Calculated properties

Q: What does optB88-vdW//r²SCAN+rVV10 give for the reaction Mo(NtBu)2(NMe2)2 → Mo(NtBu)2(NMe2)* + NMe2* (Mo(NtBu)2(NMe2)2 = bis(tert-butylimido)bis(dimethylamido)molybdenum) on clean cobalt (0001) surface (1.47 nm² of surface per supercell) (remark: r2SCAN+rVV10 missed its lab check on barriers; from a constrained structure, not a true saddle)?
A: The activation barrier (from the adsorbed state) is 0.15 eV and the transition-state energy (relative to the separated reactants) is -2.18 eV.